Calculated properties

We ran r²SCAN+rVV10 on orthorhombic Ca(NH3)2(BH4)2 (calcium borohydride diammoniate) (Pbcn, no. 60) and found that its bulk over shear modulus is 2.00, its longitudinal sound speed is 5.55 km/s, its transverse sound speed is 3.04 km/s, its mean sound speed is 3.39 km/s, its Debye temperature is 501 K and its minimum lattice thermal conductivity is 1.6 W/(m K).
When triclinic ordered Ag2Te0.75Se0.25 (P1, no. 1) is calculated with r2SCAN meta-GGA, the bulk over shear modulus is 3.62, the longitudinal sound speed is 2.65 km/s, the transverse sound speed is 1.19 km/s, the mean sound speed is 1.34 km/s, the Debye temperature is 140 K and the minimum lattice thermal conductivity is 0.34 W/(m K).
When monoclinic RuTi4Zr (C2/m, no. 12) is calculated with r2SCAN meta-GGA (remark: metallic, and in good metals electrons carry most of the heat), the bulk over shear modulus is 2.02, the longitudinal sound speed is 5.97 km/s, the transverse sound speed is 3.26 km/s, the mean sound speed is 3.64 km/s, the Debye temperature is 419 K and the minimum lattice thermal conductivity is 1.0 W/(m K).
When tetragonal AlW2B2 (P4/mbm, no. 127) is calculated with r2SCAN meta-GGA (remark: metallic, and in good metals electrons carry most of the heat), the bulk over shear modulus is 1.74, the longitudinal sound speed is 6.49 km/s, the transverse sound speed is 3.70 km/s, the mean sound speed is 4.11 km/s, the Debye temperature is 553 K and the minimum lattice thermal conductivity is 1.6 W/(m K).
We ran r²SCAN+U on monoclinic Ba2CoB2O6 (C2/m, no. 12) and found that its bulk over shear modulus is 2.88, its longitudinal sound speed is 4.96 km/s, its transverse sound speed is 2.42 km/s, its mean sound speed is 2.72 km/s, its Debye temperature is 348 K and its minimum lattice thermal conductivity is 1.0 W/(m K).
When AgAl(SO4)2 (C2/m) is calculated with r2SCAN meta-GGA, the bulk over shear modulus is 2.12, the longitudinal sound speed is 4.90 km/s, the transverse sound speed is 2.64 km/s, the mean sound speed is 2.95 km/s, the Debye temperature is 382 K and the minimum lattice thermal conductivity is 1.1 W/(m K).
When Ta2Fe3Sn (P63/mmc) is calculated with r2SCAN meta-GGA (remark: metallic, and in good metals electrons carry most of the heat), the bulk over shear modulus is 2.25, the longitudinal sound speed is 4.72 km/s, the transverse sound speed is 2.49 km/s, the mean sound speed is 2.79 km/s, the Debye temperature is 337 K and the minimum lattice thermal conductivity is 0.89 W/(m K).
When tetragonal BiTb2O2 (I4/mmm, no. 139) is calculated with r2SCAN meta-GGA (remark: metallic, and in good metals electrons carry most of the heat), the bulk over shear modulus is 2.09, the longitudinal sound speed is 3.72 km/s, the transverse sound speed is 2.01 km/s, the mean sound speed is 2.25 km/s, the Debye temperature is 245 K and the minimum lattice thermal conductivity is 0.58 W/(m K).
We ran r2SCAN meta-GGA on tetragonal Al3Pt12Ta (P4/mmm, no. 123) (remark: metallic, and in good metals electrons carry most of the heat) and found that its bulk over shear modulus is 2.50, its longitudinal sound speed is 4.62 km/s, its transverse sound speed is 2.36 km/s, its mean sound speed is 2.64 km/s, its Debye temperature is 319 K and its minimum lattice thermal conductivity is 0.86 W/(m K).
We ran r²SCAN+U on triclinic MnFeB2O6 (P-1, no. 2) and found that its bulk over shear modulus is 1.91, its longitudinal sound speed is 8.46 km/s, its transverse sound speed is 4.69 km/s, its mean sound speed is 5.23 km/s, its Debye temperature is 747 K and its minimum lattice thermal conductivity is 2.3 W/(m K).
When trigonal Al2SrC2 (P-3m1, no. 164) is calculated with r2SCAN meta-GGA, the bulk over shear modulus is 1.13, the longitudinal sound speed is 8.27 km/s, the transverse sound speed is 5.27 km/s, the mean sound speed is 5.79 km/s, the Debye temperature is 713 K and the minimum lattice thermal conductivity is 1.8 W/(m K).
We ran r2SCAN meta-GGA on LiNbO3-type ZnTiO3 (R3c) and found that its bulk over shear modulus is 2.48, its longitudinal sound speed is 7.58 km/s, its transverse sound speed is 3.88 km/s, its mean sound speed is 4.35 km/s, its Debye temperature is 596 K and its minimum lattice thermal conductivity is 1.8 W/(m K).
We ran r2SCAN meta-GGA on tetragonal Bi2YbO4I (P4/mmm, no. 123) and found that its bulk over shear modulus is 1.74, its longitudinal sound speed is 3.83 km/s, its transverse sound speed is 2.18 km/s, its mean sound speed is 2.43 km/s, its Debye temperature is 275 K and its minimum lattice thermal conductivity is 0.66 W/(m K).
We ran r2SCAN meta-GGA on SrPdF6 (R-3) and found that its bulk over shear modulus is 2.27, its longitudinal sound speed is 2.72 km/s, its transverse sound speed is 1.43 km/s, its mean sound speed is 1.60 km/s, its Debye temperature is 193 K and its minimum lattice thermal conductivity is 0.51 W/(m K).
When Y8Sn5P (I-4) is calculated with r2SCAN meta-GGA (remark: metallic, and in good metals electrons carry most of the heat), the bulk over shear modulus is 1.91, the longitudinal sound speed is 4.37 km/s, the transverse sound speed is 2.43 km/s, the mean sound speed is 2.70 km/s, the Debye temperature is 266 K and the minimum lattice thermal conductivity is 0.56 W/(m K).
We ran r²SCAN+rVV10 on triclinic C14H11N3O2 (P-1, no. 2) and found that its bulk over shear modulus is 2.55, its longitudinal sound speed is 3.35 km/s, its transverse sound speed is 1.70 km/s, its mean sound speed is 1.91 km/s, its Debye temperature is 265 K and its minimum lattice thermal conductivity is 0.82 W/(m K).
When orthorhombic CuNb3N (Cmcm, no. 63) is calculated with r2SCAN meta-GGA (remark: metallic, and in good metals electrons carry most of the heat), the bulk over shear modulus is 2.72, the longitudinal sound speed is 6.29 km/s, the transverse sound speed is 3.12 km/s, the mean sound speed is 3.51 km/s, the Debye temperature is 432 K and the minimum lattice thermal conductivity is 1.2 W/(m K).
When B1 cadmium sulfide is calculated with r2SCAN meta-GGA, the bulk over shear modulus is 2.13, the longitudinal sound speed is 4.76 km/s, the transverse sound speed is 2.56 km/s, the mean sound speed is 2.86 km/s, the Debye temperature is 312 K and the minimum lattice thermal conductivity is 0.74 W/(m K). When CdS (P63mc) is measured, the longitudinal speed of sound is 4.5 km/s (single crystal, 300 K, piezoelectrically active mode). When CdS (hexagonal, P63mc) is measured, the Debye temperature is 215 K. When CdS (wurtzite, P63mc) is measured, the transverse speed of sound is 1.84 km/s.
When monoclinic Pd2BaS4 (P21/m, no. 11) is calculated with r2SCAN meta-GGA, the bulk over shear modulus is 2.46, the longitudinal sound speed is 3.99 km/s, the transverse sound speed is 2.05 km/s, the mean sound speed is 2.30 km/s, the Debye temperature is 242 K and the minimum lattice thermal conductivity is 0.57 W/(m K).
We ran r2SCAN meta-GGA on scheelite scandium vanadate and found that its bulk over shear modulus is 3.33, its longitudinal sound speed is 7.57 km/s, its transverse sound speed is 3.51 km/s, its mean sound speed is 3.95 km/s, its Debye temperature is 539 K and its minimum lattice thermal conductivity is 1.7 W/(m K).
We ran r2SCAN meta-GGA on Zr4CoNi3 (Pmm2) (remark: metallic, and in good metals electrons carry most of the heat) and found that its bulk over shear modulus is 4.15, its longitudinal sound speed is 4.99 km/s, its transverse sound speed is 2.13 km/s, its mean sound speed is 2.41 km/s, its Debye temperature is 282 K and its minimum lattice thermal conductivity is 0.80 W/(m K).
We ran r2SCAN meta-GGA on monoclinic Ir2Y6O (P21/c, no. 14) (remark: metallic, and in good metals electrons carry most of the heat) and found that its bulk over shear modulus is 2.67, its longitudinal sound speed is 3.96 km/s, its transverse sound speed is 1.98 km/s, its mean sound speed is 2.22 km/s, its Debye temperature is 230 K and its minimum lattice thermal conductivity is 0.54 W/(m K).
When orthorhombic BiPdCa (Pnma, no. 62) is calculated with r2SCAN meta-GGA (remark: metallic, and in good metals electrons carry most of the heat), the bulk over shear modulus is 2.48, the longitudinal sound speed is 3.52 km/s, the transverse sound speed is 1.81 km/s, the mean sound speed is 2.02 km/s, the Debye temperature is 208 K and the minimum lattice thermal conductivity is 0.47 W/(m K).
We ran r2SCAN meta-GGA on monoclinic CsHSO4 (cesium hydrogen sulfate) (P21/c, no. 14) and found that its bulk over shear modulus is 2.24, its longitudinal sound speed is 2.97 km/s, its transverse sound speed is 1.57 km/s, its mean sound speed is 1.76 km/s, its Debye temperature is 206 K and its minimum lattice thermal conductivity is 0.53 W/(m K).